We ran PBE0 on N on O's site next to Nb on Hf's site in monoclinic HfO2 [P21/c] (remark: N_O–Nb_Hf(+6) may not be converged; N_O(+5) may not be converged) and found that its E_bind (N_O^+5 + Nb_Hf^+1 -> (N_O–Nb_Hf)^+6, isolated defects minus complex) is -0.88 eV.